DFT results

Formula & System & Method & Remark & Result \\
\hline
an isolated pair of neutral Na and Ca atoms & lowest electronic state found, head-on collision, by centre-of-mass energy & scalar-relativistic Hartree-Fock & not checked against measurements & distance of closest approach (at 1000 eV) 0.4073 Å; distance of closest approach (at 3000 eV) 0.247 Å \\
SiCl2 adsorbed on β-Si3N4(0001) with 6.0 NH2 and 6.0 NH per nm² & coverage 0.67 per nm², intact & r2SCAN+rVV10 & at best metastable, as a reacted form is lower in r2SCAN+rVV10 & deformation energy of the surface 0.51 eV; deformation energy of the adsorbate 0.13 eV; interaction energy of the deformed adsorbate and surface -2.31 eV; nonlocal dispersion term of the adsorption energy -0.27 eV; zero-point energy change on adsorption 0.04 eV; highest harmonic wavenumber of the adsorbate 440 cm-1 \\